Calculated properties

Task: estimate the N12 result for Al6 Co1 Rh2 Ru3 (Immm).
Answer: density of states within about 0.4 eV of the Fermi level 0.469 states/eV per atom